## La8AgAuAl2 (I4/mmm)
revTPSS results
remark: doubtful: it includes the strain energy of another functional's geometry
energy of mixing from La4AgAl and La4AuAl in the P4/mmm structure: -3.215 meV/atom